Calculated properties

compound  system  functional  remark  quadrupole coupling C_Q of ¹¹⁵In [MHz]
a-InGaZnO4 cooled at a rate of 3 × 10¹² K/s  In atom (bonded to 5 O at 2.05 to 2.33 Å), undefected host, quenched structure no. 2  r2SCAN with semicore states  such values missed their lab check, which had only other elements; a learned potential made the glass  -192